compound	symmetry	case	method	HSE06 band gap of the band structure used [eV]
Mg3CdSb4	P2_1	temperature: 300, bands: hse06, carriers: electrons, doping: 19	r2SCAN's bands fitted to HSE06's (without spin-orbit coupling)	1.07
As2Te3	Pnn2	temperature: 300, bands: hse06, carriers: holes, doping: 19	r2SCAN's bands fitted to HSE06's (without spin-orbit coupling)	1.04